| Crystal | Space group | Case | Functional | Remark | Result | expt. |
|---|---|---|---|---|---|---|
| AlB3N3P | Pmm2 | - | PBE+D3(BJ) | - | hole eff. mass (directional harmonic avg.) 0.791 m₀ | - |
| zinc-blende CuCl | F-43m | - | GFN1-xTB (tight binding) | - | hole eff. mass (directional harmonic avg.) 2.398 m₀; VRH shear modulus G 12.66 GPa; E_Hill 35.47 GPa; elastic stiffness c11 69.54 GPa; elastic stiffness c12 54.81 GPa | hole mass 2 m_e, shear modulus 8.9 GPa, Young's modulus 24.8 GPa, C11 45.4 GPa (sphalerite), C12 36.3 GPa (cubic, single crystal, 298 K) |
| Cd2SeS | #115 | +2% strain applied along the [100] axis | PBE | - | hole eff. mass (directional harmonic avg.) 0.224 m₀ | - |
| Ge3Si3N8 | #6 | -3% (001) biaxial strain | mBJ | doubtful | hole eff. mass (directional harmonic avg.) 4.553 m₀ | - |
| CsPbClBr2 | #123 | -4.5% [100] uniaxial strain, lateral dimensions fixed | LDA | - | hole eff. mass (directional harmonic avg.) 0.087 m₀; strain energy per atom 18.96 meV atom⁻¹; uniaxial stress (tension positive) -3.914 GPa | - |
| Lu4Ti3O12 | #148 | at p = 4 GPa | rev-vdW-DF2 | - | hole eff. mass (directional harmonic avg.) 0.924 m₀ | - |
| Ca4PdO6 | #167 | -1.2% (0001) biaxial strain | PBE | - | hole eff. mass (directional harmonic avg.) 1.924 m₀; strain energy per atom 2.555 meV atom⁻¹; mean in-plane stress σ∥ (positive = tensile) -2.411 GPa | - |
| O3-NaCoO2 | #166 | - | PBEsol | - | hole eff. mass (directional harmonic avg.) 4.371 m₀ | - |
| BaSrZrTiO6 | #25 | +1.5% (001) biaxial strain | PBEsol | doubtful | hole eff. mass (directional harmonic avg.) 1.500 m₀ | - |
| PbGeSi2O8 | #156 | - | PBEsol | - | hole eff. mass (directional harmonic avg.) 2.723 m₀ | - |
| SrCaTi2O6 | Cmcm | +2% biaxial strain in the (001) plane, other dimensions held | PBE | doubtful | hole eff. mass (directional harmonic avg.) 1.748 m₀ | - |
| YScSi2O7 | C2 | - | r2SCAN | doubtful | hole eff. mass (directional harmonic avg.) 2.507 m₀ | - |
| TlSe-type KInS2 | - | same cell size and shape as TlInS2 | PBEsol | - | hole eff. mass (directional harmonic avg.) 0.980 m₀ | - |
| Al4InN5 | #166 | - | PBEsol | - | hole eff. mass (directional harmonic avg.) 0.644 m₀ | - |
| CdMg4O5 | #119 | +1.6% (001) biaxial strain, out-of-plane dimension fixed | PBEsol | doubtful | hole eff. mass (directional harmonic avg.) 1.411 m₀ | - |
| InGaP2 | #8 | - | r2SCAN+D4 | - | hole eff. mass (directional harmonic avg.) 0.229 m₀ | - |
| BaAl2ZrO6 | #155 | - | r2SCAN | - | hole eff. mass (directional harmonic avg.) 1.045 m₀ | - |
| LiBiO2 | P4mm | - | LDA | doubtful | hole eff. mass (directional harmonic avg.) 0.720 m₀ | - |
| InScN2 | #12 | - | PBE | doubtful | hole eff. mass (directional harmonic avg.) 0.617 m₀ | - |
| PbCa3O4 | C2/m | - | revTPSS | - | hole eff. mass (directional harmonic avg.) 4.410 m₀ | - |
| Pb3ZrTi2O9 | Pm | +0.8% biaxial strain in the (010) plane | PBE | doubtful | hole eff. mass (directional harmonic avg.) 0.624 m₀ | - |
| galena (PbS) | Fm-3m | - | rev-vdW-DF2 | - | hole eff. mass (directional harmonic avg.) 0.132 m₀ | hole mass 0.1 m_e (approximate) |
| FeOCl-type ZrNCl | - | - | r2SCAN | doubtful | hole eff. mass (directional harmonic avg.) 0.692 m₀ | - |
| MgZn6O7 | #8 | +1.5% (001) biaxial strain | PBE | - | hole eff. mass (directional harmonic avg.) 0.512 m₀; strain energy per atom 2.253 meV atom⁻¹; mean in-plane stress σ∥ (positive = tensile) 2.048 GPa | - |